the reaction Ru(Me-amd)* + O* → Ru(CH3NC(CH2)NCH3)* + OH* on Ru(10-11), Me-amd: N,N'-dimethylacetamidinate
functional: harmonic transition-state theory on r2SCAN+rVV10//rev-vdW-DF2
remark: the same calculation in rev-vdW-DF2 missed its lab check on barriers; the barrier may be too low, as DFT didn't follow the whole path
log10 of the forward rate constant in s⁻¹ (200 °C, per site at unit coverages): 2.5
log10 of the forward rate constant in s⁻¹ (300 °C, per site at unit coverages): 4.3
log10 of the forward rate constant in s⁻¹ (400 °C, per site at unit coverages): 5.6
log10 of the backward rate constant in s⁻¹ (300 °C, per site at unit coverages): 5.8

CH3NH(a) → CH3N(a) + H(a) on the Mo(321) facet
functional: harmonic transition-state theory on RPBE//rev-vdW-DF2
log10 of the forward rate constant in s⁻¹ (200 °C): 2.2
log10 of the forward rate constant in s⁻¹ (300 °C): 4.1
log10 of the forward rate constant in s⁻¹ (400 °C): 5.5
log10 of the backward rate constant in s⁻¹ (300 °C, per site at unit coverages): -0.7